HSE06 hybrid DFT gives CaPb4Te2Se3 (Cm) a lattice constant a of 14.04 Å, a lattice constant b of 6.306 Å, a lattice constant c of 9.915 Å, a density of 7.272 g/cm³, a mean distance to the nearest neighbour of 3.043 Å and a β of the conventional cell of 134.9 °. r2SCAN meta-GGA gives W (Pm-3n) (-2% uniaxial strain along [111]) a lattice constant a of 5.051 Å, a density of 18.96 g/cm³, a mean distance to the nearest neighbour of 2.594 Å, a shortest distance from W to its first shell of neighbours of 2.526 Å, a longest distance from W to its first shell of neighbours of 3.114 Å and a mean transverse strain of 0.723 %. Experimentally, unstrained W (β (A15, Cr3Si type), Pm-3n) has a density of 19.1 g/cm³ (pycnometric). Experimentally, unstrained W (β, cubic, Pm-3n) has a = 5.04 Å. r2SCAN meta-GGA predicts that La2Cu2AlInGa4 (Pmm2) (biaxially strained by -1.5% in the (100) plane) has a lattice constant a of 4.336 Å, a lattice constant b of 4.250 Å, a lattice constant c of 10.56 Å, a density of 7.042 g/cm³, a mean distance to the nearest neighbour of 2.587 Å and a shortest distance from Ga to its first shell of neighbours of 2.370 Å. r2SCAN meta-GGA gives Pb3ZrTiSnO9 (Cm) (biaxially strained by -1% in the (010) plane) a lattice constant a of 10.05 Å, a lattice constant b of 5.767 Å, a lattice constant c of 7.015 Å, a density of 8.365 g/cm³, a mean distance to the nearest neighbour of 2.070 Å and a shortest distance from Sn to its first shell of neighbours of 2.005 Å. r2SCAN meta-GGA predicts that BaMn2N3 (Cmcm) has a lattice constant a of 7.693 Å, a lattice constant b of 9.957 Å, a lattice constant c of 4.715 Å, a density of 5.319 g/cm³ and a mean distance to the nearest neighbour of 1.997 Å. r2SCAN meta-GGA gives Pt2In3 (P-3m1) a lattice constant a of 4.569 Å, a lattice constant c of 5.585 Å, a density of 12.08 g/cm³, a mean distance to the nearest neighbour of 2.737 Å, a shortest distance from Pt to its first shell of neighbours of 2.724 Å and a longest distance from Pt to its first shell of neighbours of 3.207 Å. Experimentally, it has a = 4.53, c = 5.51 Å (D5_13). DFT (PBEsol) predicts that Ni3Ag (Pmm2) has a lattice constant a of 2.575 Å, a lattice constant b of 4.156 Å, a lattice constant c of 4.499 Å, a density of 9.792 g/cm³ and a mean distance to the nearest neighbour of 2.481 Å. r2SCAN meta-GGA gives Y2Pd3ZnSi4 (P-4m2) a lattice constant a of 4.088 Å, a lattice constant c of 10.20 Å, a density of 6.569 g/cm³, a mean distance to the nearest neighbour of 2.557 Å, a shortest distance from Y to its first shell of neighbours of 3.100 Å and a longest distance from Y to its first shell of neighbours of 3.269 Å. r2SCAN meta-GGA gives Pt9AuSn2 (P4/mmm) (+3% biaxial strain in the (001) plane) a lattice constant a of 4.122 Å, a lattice constant c of 11.56 Å, a density of 18.52 g/cm³, a mean distance to the nearest neighbour of 2.792 Å, a shortest distance from Sn to its first shell of neighbours of 2.767 Å and a longest distance from Sn to its first shell of neighbours of 2.916 Å. r2SCAN+D3(BJ) predicts that ordered Zr0.2Ti0.8S2 (P-3m1) has a lattice constant a of 3.464 Å, a lattice constant c of 28.59 Å, a density of 3.372 g/cm³ and a mean distance to the nearest neighbour of 2.448 Å. DFT (PBEsol) gives VSiGe (P3112) a lattice constant a of 4.639 Å, a lattice constant c of 6.434 Å, a density of 6.300 g/cm³ and a mean distance to the nearest neighbour of 2.523 Å. r2SCAN meta-GGA gives VTl2F4 (I4/mmm) (biaxially strained by -3% in the (110) plane) a lattice constant a of 4.149 Å, a lattice constant c of 13.53 Å, a density of 7.651 g/cm³, a mean distance to the nearest neighbour of 2.236 Å, a shortest distance from V to its first shell of neighbours of 2.054 Å and a longest distance from V to its first shell of neighbours of 2.075 Å.